First-principles data

r²SCAN gives BeAlGaO4 (space group P21/m) a mean electron mass of 0.43 m_e.
DFT-LDA gives Pb5S3Te2 (space group R-3m) a mean electron mass of 0.11 m_e.
PBE+D3 predicts that a freestanding sheet of CaCdI4 (space group P2/m) (4 layers) has a mean electron mass of 0.45 m_e.
PBE+D3(BJ) predicts that In3Sb3SeTe2S6 (space group Cm) (remark: doubtful: the gap is so narrow that the bands may be inverted) has a mean electron mass of 0.25 m_e.
r2SCAN+D3(BJ) predicts that Al2InGa3N6 (space group C2/m) (remark: doubtful) has a mean electron mass of 0.30 m_e.
GGA-PBE gives NaLiAl2O4 (space group C2221) a mean electron mass of 0.45 m_e.
optB88-vdW gives 3R-WS2 a mean electron mass of 0.61 m_e.
GGA-PBE gives Ga4AlP5 (space group Imm2) (remark: doubtful) a mean electron mass of 0.34 m_e.
rVV10 predicts that a freestanding sheet of CrOCl (space group Pmmn) (2 layers) has a mean electron mass of 1.10 m_e.
AM05+U gives ScLa2FeO6 (space group R-3) (remark: not the ground state; doubtful) a mean electron mass of 1.90 m_e.
GGA-PBEsol predicts that SnHfTi2O8 (space group P3m1) (remark: doubtful) has a mean electron mass of 4.38 m_e.
rSCAN gives InBi2GaO6 (space group R3) a mean electron mass of 0.97 m_e.